First-principles data

crystal & symmetry & system & method & result \\
\hline
GeSi3O8 & Cmmm & (010) surface, 9.1 Å film & PBEsol+D3(BJ) & ionization potential 7.54 eV \\
In5P4As & R3m & (11-20) surface, 6.4 Å film & AM05 & calculated minimum direct band gap 0.883 eV \\